Crystal	Symmetry	System	Method	Remark	Result
Pt4SnSe10	P-3m1, trigonal	neutral Se-on-Pt antisite (Se_Pt) (site 2 of 2), 45-atom cell, chemical potentials of the pure elements	HSE06+D3(BJ)	doubtful: it includes the strain energy of another functional's geometry	defect formation enthalpy ΔHf 2.08 eV
AlLa2Si	Amm2, orthorhombic	neutral La vacancy (V_La) (next to 3 Al and 4 Si), 48-atom cell, chemical potentials of the pure elements	DFT (r2SCAN)	-	defect formation enthalpy ΔHf 2.96 eV
TiCo2Ni	P4/mmm	neutral Co-on-Ni antisite, 32-atom cell	GAM	doubtful	near-Fermi-level density of states (DOS, window half-width ≈ 0.4 eV) 0.824 states/eV per atom; spin polarisation of the electronic states near the Fermi level -87.50 %; total spin magnetic moment of the cell 15.12 μB; maximum site-projected spin moment 1.262 μB
InYSe2	R-3m, rhombohedral	Hf at the Y position (Hf_Y), on 1 of 7 sublattice sites	DFT (r2SCAN)	-	energy of substitution 2.56 eV
CoHfSi	I4/mmm, tetragonal	(100) facet, t_film = 5.5 Å	DFT (r2SCAN)	-	surface energy per unit area 2.63 J/m²
tetradymite-type Bi2Se2Te	-	I at the Se position (I_Se), on 1 of 14 sublattice sites	PBEsol+D3(BJ)	doubtful: it includes the strain energy of another functional's geometry	energy of substitution -0.09 eV
Ca2PtPd	Fm-3m	(110) surface, 7.3 Å film	hybrid DFT (HSE06)	doubtful: it includes the strain energy of another functional's geometry	surface energy per unit area 0.81 J/m²
Hf5Si4	P6_3/mcm, hexagonal	As at the Si position (As_Si) (8-fold site), dopant: As, 12.5%	DFT (LDA)	-	near-Fermi-level density of states (DOS, window half-width ≈ 0.4 eV) 0.383 states/eV per atom
Pd8W	I4/mmm, tetragonal	-	EAM (force field)	-	bulk modulus B 167 GPa
AlPtLaSi2	I4mm, tetragonal	(100) facet, t_film = 10.9 Å	DFT (r2SCAN)	-	avg. NN distance rNN 2.588 angstrom; extent of the slab's atomic coordinates along the surface normal 8.943 angstrom; shortest interatomic distance 2.327 angstrom
SnNb6S8	P-3, trigonal	P at the S position (P_S) (6-fold site), on 1 of 16 sublattice sites	optB86b-vdW	-	near-Fermi-level density of states (DOS, window half-width ≈ 0.4 eV) 0.381 states/eV per atom
TaZrHf2S8	C2/m, monoclinic	-	rVV10	-	near-Fermi-level density of states (DOS, window half-width ≈ 0.4 eV) 0.322 states/eV per atom
Cu2RhBa2	R-3m, rhombohedral	-	hybrid DFT (HSE06)	-	near-Fermi-level density of states (DOS, window half-width ≈ 0.4 eV) 0.576 states/eV per atom
Mg6ZnAl	C2/m	neutral Mg-on-Al antisite, 32-atom cell	mBEEF	-	near-Fermi-level density of states (DOS, window half-width ≈ 0.4 eV) 0.382 states/eV per atom
Ga4Se3S	C2/m	neutral Se-on-S antisite, 32-atom cell, from the pure elements	PET-OMat-S (machine-learned potential)	doubtful: it includes the strain energy of another functional's geometry	defect formation enthalpy ΔHf 0.19 eV
ordered In0.2Ga0.8As0.8Sb0.2	Imm2, orthorhombic	(100) facet, t_film = 4.1 Å	DFT-PBEsol	-	EA 3.95 eV